[HSE06 hybrid DFT] cubic CaSiO3 perovskite (No. 221), rhenium-for-silicon substitution, 1 out of 8: substitutional energy = 5.27 eV
[r²SCAN+SOC] BaPd4Bi2 (No. 136), neutral missing bismuth atom, relative to the pure elements, supercell of 28 atoms (remark: doubtful: it includes the strain energy of another functional's geometry): formation energy E_f = 1.26 eV
[PET-MAD-S 1.6+D3(BJ) (machine-learned potential)] Ba2TeH2 (I4/mmm): cell volume per atom = 26.3 A^3/atom
[SOGGA] YCoGe2 (No. 63), (001)-oriented surface, slab thickness = 8.2 Å (remark: doubtful: it includes the strain energy of another functional's geometry): surface energy per unit area = 1.43 J/m^2
[r²SCAN+rVV10] ZrTiC2 (No. 166), (11-20)-oriented surface, slab thickness = 8.0 Å: WF = 3.78 eV
[PBEsol+DMFT] FeCo8Ni3 (P-31m), (10-10) surface, 3.7 Å film: largest screened d-shell local moment in the paramagnetic phase = 2.180 μ_B, maximum short-time (τ = 0) d-shell moment = 2.552 μ_B
[vdW-DF-C09] PtCu3Zn (C2/m), (001) surface, 16.5 Å film: surface energy per unit area = 2.09 J/m^2
[DFT (PBEsol)] Y4CoAg (No. 15), (110)-oriented surface, slab thickness = 13.5 Å: surface energy per unit area = 0.92 J/m^2
[r2SCAN meta-GGA] Co2Ni2GeSi3 (Pm), neutral Si-on-Ge antisite, 32-atom cell: mean outward relaxation of the nearest neighbours around the defect = -0.045 Å, displacement d_max of the most displaced host atom = 0.067 Å
[SevenNet-l3i5+D3(BJ) (machine-learned potential)] Sc2S2Se (Immm), Br substituting for Se, 1 in 7: substitutional energy = -0.73 eV
[r²SCAN+rVV10] NiAu3 (No. 139), palladium-for-gold substitution (site 3 of 3), doped with 16.7% palladium: density of states within about 0.4 eV of the Fermi energy = 1.232 states/eV per atom
[PBEsol+DMFT] SmRh2B2C (No. 139), (100)-oriented surface, slab thickness = 3.8 Å: largest screened d-shell local moment in the paramagnetic phase = 0.055 μ_B, maximum short-time (τ = 0) d-shell moment = 1.196 μ_B, quasiparticle mass renormalisation = 1.058
[DFT (PBEsol)] BaLa2Pt (R-3m): cell volume per atom = 38.6 A^3/atom
[r2SCAN meta-GGA] La9Ga4 (No. 87), (101)-oriented surface, slab thickness = 9.3 Å: mean nearest-neighbour distance = 3.060 Å, vertical distance between the film's topmost and bottommost nuclei = 8.245 Å, shortest interatomic distance d_min = 2.990 Å
[HSE06 hybrid DFT] BaSe2S (No. 113), (100)-oriented surface, slab thickness = 10.6 Å: mean nearest-neighbour distance = 2.479 Å, vertical distance between the film's topmost and bottommost nuclei = 9.965 Å, shortest interatomic distance d_min = 2.205 Å
[r2SCAN meta-GGA] Ni3Sn2 (No. 166), (10-11)-oriented surface, slab thickness = 8.8 Å: surface energy per unit area = 1.21 J/m^2
[DFT (PBEsol)] Hf3Fe8Sn (No. 8): cell length a = 8.425 Å, b = 4.865 Å, length of lattice vector c = 8.419 Å
[r2SCAN meta-GGA] RbO4I (No. 88), (001)-oriented surface, slab thickness = 12.9 Å: valence band maximum below the vacuum level = 8.04 eV
[HISS+SOC] Ba4P2O (Cmce), (110) surface, 13.0 Å film: theoretical direct band gap = 1.562 eV
[HSE06+D3(BJ)] TaSn4S6Se4 (P3m1), In substituting for Sn (site 2 of 4), 1 in 12: density of states within about 0.4 eV of the Fermi energy = 0.312 states/eV per atom
[DFT-LDA] Na2Ga2O2SSe (No. 6), neutral sulfur-on-selenium antisite, relative to the pure elements, supercell of 32 atoms (remark: doubtful: it includes the strain energy of another functional's geometry): formation energy E_f = -0.42 eV
[HSE06 hybrid DFT] Ti3InN (R-3m), Ag substituting for Ti, 1 in 21: substitutional energy = 1.65 eV
[HSE06 hybrid DFT] ScGe2Sb3Te8 (No. 8), isolated sheet, 1L: theoretical bandgap energy = 0.23 eV
[SevenNet-0 (machine-learned potential)] Ga3Al5As4Sb4 (No. 160), silicon-for-antimony substitution (site 4 of 4), 1 out of 12: substitutional energy = 0.66 eV
[r2SCAN meta-GGA] rock-salt SnTe (No. 225), rhenium-for-tin substitution, 1 out of 16: max. atomic spin moment ms = 0.752 μ_B
[mTASK] Bi2O2BrI (No. 99): electron band mass = 0.38 m_0
[BEEF-vdW] HfTaMn2 (No. 123): density of states within about 0.2 eV of the Fermi energy = 0.778 states/eV per atom, ⟨vF⟩ = 3.758 10⁵ m/s, spin polarisation near the Fermi level = -20.01 %, max. atomic spin moment ms = 0.310 μ_B
[SOGGA] In4AsSb3 (Pm), neutral Sb-on-In antisite (site 1 of 4), 32-atom cell: theoretical occupied-unoccupied gap = 0.000 eV
[DFT (PBEsol)] AgCuIn2Se4 (No. 121): elastic tensor component C44 = 25.76 GPa, Poisson's ratio νH in the Hill approximation = 0.360, longitudinal wave velocity of the polycrystalline aggregate = 3.783 km/s, vt (polycrystal) = 1.769 km/s, elastic Debye temperature θD = 201.2 K
[HSE06 hybrid DFT] LaPdHg (P-62m), (10-10) surface, 13.4 Å film: theoretical bandgap energy = 0.00 eV
[r²SCAN+D3(BJ)] TiSnPtS6 (No. 146), isolated sheet, 1L: electron band mass = 0.97 m_0
[AM05] RhCoZnGa (F-43m), neutral Ga-on-Rh antisite, 32-atom cell: density of states within about 0.4 eV of the Fermi energy = 0.472 states/eV per atom